Q: What does HSE06-D3(BJ)//r²SCAN+rVV10 give for MoO2Br2 adsorbed on a full inhibitor layer of acetylacetone (enol) (bound by Hacac + NH2* → C5H7O2* + NH3; 3.4 per nm²) on amorphous Si3N4 with 4.3 NH2 and 4.3 NH per nm² (1.16 nm² cell) (remark: not checked against measurements; one patch of a glass that a learned potential made; the slab has a lower form)?
A: The molecular adsorption energy (negative if bound) is -1.02 eV.

Q: What does optB88-vdW//r²SCAN+rVV10 give for MoOCl4 adsorbed on a full inhibitor layer of ethanol (bound by EtOH → C2H5O* + ½ H2; 5.9 per nm²) on clean Mo(110) (slab cell with a surface area of 1.54 nm²) (remark: not checked against measurements; the adsorbed precursor is ionized, so this holds only at about one per cell)?
A: The molecular adsorption energy (negative if bound) is -2.67 eV.

Q: What does optB88-vdW//r²SCAN+rVV10 give for bis(cyclopentadienyl)dimethylhafnium adsorbed on a full inhibitor layer of butanethiol (bound by BuSH → C4H9* + S* + ½ H2; 2.7 per nm²), less one molecule per cell, on clean W(110) (slab cell with a surface area of 1.48 nm²) (remark: not checked against measurements)?
A: The molecular adsorption energy (negative if bound) is -1.35 eV.

Q: What does rev-vdW-DF2//r²SCAN+rVV10 give for HfCl4 adsorbed on a full inhibitor layer of butanal (bound by butanal → C4H7O* + ½ H2; 5.6 per nm²), less one molecule per cell, on bare TiN(100) (1.78 nm² cell) (remark: not checked against measurements; it binds more strongly between the inhibitors)?
A: The molecular adsorption energy (negative if bound) is -0.26 eV.

Q: What does optB88-vdW//r²SCAN+rVV10 give for TiI4 adsorbed on clean Ru(0001) (slab cell with a surface area of 1.01 nm²) (remark: not checked against measurements)?
A: The molecular adsorption energy (negative if bound) is -4.67 eV.

Task: estimate the r²SCAN+rVV10 result for bis(ethylcyclopentadienyl)ruthenium adsorbed on a full inhibitor layer of 3-hexyne (bound by hexyne + H* → C6H11*; 2.5 per nm²), less one molecule per cell, on amorphous HfO$_{2}$ film surface with an areal OH density of 6.7/nm² (slab cell with a surface area of 1.19 nm²) (remark: not checked against measurements; crowded by its periodic images; one patch of a glass that a learned potential made).
Answer: molecular adsorption energy (negative if bound) -0.99 eV

Q: What does r²SCAN+rVV10 give for SiH2I2 adsorbed on methylated amorphous SiO2 (a model of SiOCH), with 2.8 Si-CH3 and 1.4 OH per nm² (1.45 nm² cell) (remark: not checked against measurements; one patch of a glass that a learned potential made; the slab may have a lower form)?
A: The molecular adsorption energy (negative if bound) is -0.56 eV.

Task: estimate the rev-vdW-DF2//r²SCAN+rVV10 result for HfCl4 adsorbed on a full inhibitor layer of pyridine (bound by pyridine + H* → C5H6N*; 1.4 per nm²), less one molecule per cell, on amorphous TiO$_{2}$ film surface with an areal OH density of 4.1/nm² (slab cell with a surface area of 1.46 nm²) (remark: not checked against measurements; one patch of a glass that a learned potential made).
Answer: molecular adsorption energy (negative if bound) -2.05 eV